Calculated properties

Ba3GeO5 in I4/mcm, No. 140 by r²SCAN with the gap of HSE06, with independent particles → highest principal long-wave refractive index 1.88, energy of the single oscillator that stands for its dispersion 10.2 eV
BeCdGe2As4 in I-42m, No. 121 by HSE06 hybrid DFT → calculated band gap 0.24 eV
HfZr2C2 in C2/c by the Boltzmann equation for a metal (r²SCAN, scaled by Ziman's formula, with PBEsol's spin-orbit correction) → phonon-limited resistivity at 77 K by Ziman's formula 3.06 μΩ cm
RuNbO4 in Cmmm by r2SCAN meta-GGA → shear modulus 85 GPa, Young's modulus 229 GPa
Gd3GaO in Pnma, No. 62 by r2SCAN meta-GGA → volume 21.9 Å³ per atom
La(CN2)F in Cmcm by HSE06 hybrid DFT → calculated least direct gap 3.89 eV
ThGeO4 in I41/a by r²SCAN+rVV10 → magnetic moment 0.00 μB per atom
AuGeTe in Pmn21, No. 31 by G0W0 from r²SCAN → lifetime of electrons at 2 eV by G0W0 6.8 fs, inelastic mean free path of electrons at 2 eV by G0W0 2.7 nm, inelastic mean free path of electrons at 5 eV by G0W0 0.95 nm, lifetime of holes at 2 eV by G0W0 5.8 fs, inelastic mean free path of holes at 2 eV by G0W0 2.2 nm
CdZn4Te5(10-10) in P3m1, No. 156 by r²SCAN+rVV10 → surface energy 0.36 J/m²
KCd2Br5 in P21/m by r²SCAN+rVV10 → formation energy -1.22 eV per atom
tin(II) sulfide in Cmcm, No. 63 by r²SCAN+rVV10, harmonic → lowest optical phonon at Γ (negative if imaginary) by r2SCAN 33 cm⁻¹, highest phonon at Γ without the LO shift by r2SCAN 348 cm⁻¹, lowest phonon among the waves that double the cell (negative if imaginary) by r2SCAN -8 cm⁻¹, most imaginary phonon (negative, or 0 if there is none) by r2SCAN -8 cm⁻¹, top of the phonon spectrum by r2SCAN 353 cm⁻¹
MgZnSi2As4 in I-4, No. 82 by r2SCAN meta-GGA → volume 22.4 Å³ per atom
zinc blende iron mononitride by DFT (PBEsol) → magnetic moment 0.00 μB per atom
BeCdSn2P4 in I-4 by HSE06 hybrid DFT → calculated band gap 1.59 eV
silver orthosilicate in P42/n, No. 86 by HSEsol → formation energy -1.03 eV per atom
Nd2RuC4(010) in Ibam, No. 72 by r2SCAN meta-GGA → work function 2.09 eV